Within r²SCAN+D4, Cs2ThI6 (cesium thorium iodide) (P-3m1) is found to have a volume of 48.1 Å³ per atom.
CaYSn2 intermetallic (Amm2) was studied in TPSS, where its calculated Eg equals 0.00 eV.
NaRb2TlCl6 (sodium rubidium thallium chloride) (R-3) was studied in DFT-r2SCAN, where its volume equals 29.3 Å³ per atom.
Within DFT-PBEsol, NiB (nickel monoboride) (Cmcm) (remark: without LO-TO splitting) is found to have a maximum zone-center phonon frequency (no LO-TO splitting) of 792 1/cm.